DFT results

TiICl2 [P-1]; r2SCAN+U+rVV10; distance between the nearest titanium and chlorine atoms 2.38 Å; distance between the nearest titanium and iodine atoms 2.79 Å
Al2BiSb [I-42d]; r2SCAN+rVV10; distance between the nearest aluminum and antimony atoms 2.67 Å; distance between the nearest aluminum and bismuth atoms 2.74 Å
NiO₈P₂Te [#11]; r2SCAN+U; distance between the nearest phosphorus and oxygen atoms 1.49 Å; distance between the nearest tellurium and oxygen atoms 1.90 Å; distance between the nearest nickel and oxygen atoms 1.93 Å
TmTe3 [Cmcm]; r2SCAN+rVV10; first-neighbor distance r(Te–Te) 3.03 Å; distance between the nearest thulium and tellurium atoms 3.13 Å
CaNi₄Sn₂Y [#187]; r2SCAN meta-GGA; distance between the nearest nickel and tin atoms 2.52 Å; distance between the nearest yttrium and nickel atoms 2.70 Å; distance between the nearest calcium and nickel atoms 2.93 Å
NaBa4P3O [I4/mcm]; r2SCAN+rVV10; first-neighbor distance r(P–P) 2.28 Å; distance between the nearest barium and oxygen atoms 2.53 Å; distance between the nearest barium and phosphorus atoms 3.27 Å; distance between the nearest sodium and phosphorus atoms 3.28 Å
GaSn₃Sr₃ [#12]; r2SCAN meta-GGA; distance between the nearest gallium and tin atoms 2.80 Å; first-neighbor distance r(Sn–Sn) 2.95 Å; distance between the nearest strontium and tin atoms 3.25 Å; distance between the nearest strontium and gallium atoms 3.42 Å
Ti4NiAg [P4/mmm]; r2SCAN meta-GGA; distance between the nearest titanium and nickel atoms 2.60 Å; first-neighbor distance r(Ti–Ti) 2.79 Å; distance between the nearest titanium and silver atoms 2.90 Å
GaO₃Rh [#148]; r2SCAN meta-GGA; distance between the nearest gallium and oxygen atoms 1.92 Å; distance between the nearest rhodium and oxygen atoms 2.04 Å
As₅Mn₂Pr₄ [#164]; r2SCAN meta-GGA; distance between the nearest manganese and arsenic atoms 2.51 Å; distance between the nearest praseodymium and arsenic atoms 2.98 Å
CErN₂NdO₂ [#156]; r2SCAN meta-GGA; distance between the nearest carbon and nitrogen atoms 1.23 Å; distance between the nearest erbium and oxygen atoms 2.22 Å; distance between the nearest neodymium and oxygen atoms 2.30 Å
Ca₂In₂NSr₂ [#141]; r2SCAN meta-GGA; distance between the nearest calcium and nitrogen atoms 2.49 Å; distance between the nearest strontium and nitrogen atoms 2.52 Å; first-neighbor distance r(In–In) 3.31 Å
AcLa₂Na₃Se₆ [#12]; r2SCAN+rVV10; distance between the nearest lanthanum and selenium atoms 3.02 Å; distance between the nearest sodium and selenium atoms 3.03 Å; distance between the nearest actinium and selenium atoms 3.09 Å
AuGe₂Te₂ [#15]; r2SCAN+rVV10; distance between the nearest gold and germanium atoms 2.59 Å; distance between the nearest germanium and tellurium atoms 2.70 Å
HSY [#187]; r2SCAN meta-GGA; distance between the nearest yttrium and hydrogen atoms 2.16 Å; distance between the nearest yttrium and sulfur atoms 2.86 Å
Os₂Si₂U [#139]; r2SCAN meta-GGA; distance between the nearest osmium and silicon atoms 2.39 Å; distance between the nearest uranium and osmium atoms 3.17 Å
Nd3EuO4Cl4 [Pmm2]; r2SCAN meta-GGA; distance between the nearest europium and oxygen atoms 2.29 Å; distance between the nearest neodymium and oxygen atoms 2.34 Å; distance between the nearest neodymium and chlorine atoms 3.10 Å; distance between the nearest europium and chlorine atoms 3.14 Å
Y7Au2Se2 [Imm2]; r2SCAN meta-GGA; distance between the nearest yttrium and gold atoms 2.91 Å; distance between the nearest yttrium and selenium atoms 2.97 Å
CaNp₃O₁₂Rb₂ [#12]; r2SCAN meta-GGA; distance between the nearest neptunium and oxygen atoms 1.86 Å; distance between the nearest calcium and oxygen atoms 2.33 Å; distance between the nearest rubidium and oxygen atoms 3.18 Å
GaSiTe₃ [#12]; r2SCAN+rVV10; first-neighbor distance r(Ga–Ga) 2.46 Å; distance between the nearest silicon and tellurium atoms 2.52 Å
C₁₅H₁₂N₄O [#2]; r2SCAN+rVV10; distance between the nearest carbon and hydrogen atoms 1.08 Å; distance between the nearest carbon and nitrogen atoms 1.32 Å; first-neighbor distance r(N–N) 1.32 Å; distance between the nearest carbon and oxygen atoms 1.33 Å; first-neighbor distance r(C–C) 1.38 Å
Au₂BaCaZn₂ [#164]; r2SCAN meta-GGA; distance between the nearest gold and zinc atoms 2.65 Å; distance between the nearest calcium and zinc atoms 3.12 Å; distance between the nearest barium and gold atoms 3.57 Å
GaHf₅Sb₃ [#193]; r2SCAN meta-GGA; distance between the nearest hafnium and gallium atoms 2.72 Å; first-neighbor distance r(Hf–Hf) 2.88 Å; distance between the nearest hafnium and antimony atoms 2.93 Å
Y3Ag2Ga4 [C2/m]; r2SCAN meta-GGA; first-neighbor distance r(Ga–Ga) 2.57 Å; distance between the nearest silver and gallium atoms 2.61 Å; distance between the nearest yttrium and gallium atoms 3.02 Å